Computed values

Calculations on a neutral vacant lanthanum site (VLa) (site 1 of 2) in intermetallic CaLa3In12 [P4/mmm] (32-atom cell) with SOGGA11 yield a density of states within about 0.4 eV of the Fermi level of 0.513 states/eV per atom.
With mBEEF, we obtain for a neutral vacant titanium site (VTi) in ordered Zr0.5Ti0.5Te2 [P2/m] (48-atom cell) a density of states within about 0.4 eV of the Fermi level of 0.369 states/eV per atom.
Calculations on a (100) slab of intermetallic Hf2Rh2Au [P4/mbm] (11.0 Å film) with DFT (r2SCAN) yield a work function of 3.77 eV.
With rev-vdW-DF2, we obtain for a (001) slab of intermetallic MgHf5Ir6 [Immm] (19.6 Å film) a work function of 4.77 eV.
With DFT (r2SCAN), we obtain for a (0001) slab of intermetallic MnPt3 [P63/mmc] (11.2 Å film) (remark: doubtful) a spin polarisation near the Fermi level of 5.94 %.
With DFT (r2SCAN), we obtain for a (10-10) slab of Sc2TiB6 (scandium titanium boride) [P6/mmm] (4.6 Å film) a density of states within about 0.2 eV of the Fermi level of 0.343 states/eV per atom.
With PBEsol+D3, we obtain for a (010) slab of ordered Bi2S2.5Se0.5 [C2/m] (6.1 Å film) an electron affinity of 4.54 eV.
With hybrid DFT (HSE06), we obtain for a neutral tantalum-on-copper antisite defect (TaCu) (next to 3 Cu, 8 Ni and 1 Ta) in intermetallic TaNi6Cu5 [P2/m] (24-atom cell) a density of states within about 0.4 eV of the Fermi level of 0.314 states/eV per atom.
Calculations on a neutral vacant mercury site (VHg) in ordered Hg0.2Zn0.8S [I-4] (40-atom cell, from the pure elements) with PET-OMat-S+D3(BJ) (machine-learned potential) yield a defect formation energy of 2.70 eV.
Calculations on a (11-20) slab of intermetallic NiAgAl3 [R3m] (4.2 Å film) with DFT (r2SCAN) yield a work function of 4.43 eV.
Calculations on GdPd2GaSi2 (gadolinium palladium gallium silicide) [Cmmm] with DFT-PBEsol yield a volume of 16.4 Å³ per atom.
With PET-MAD-S 1.6 (machine-learned potential), we obtain for Au8CdCu5Zn2 [P-1] (middle pair) an interaction energy of the pair (negative for attraction) of -0.141 eV.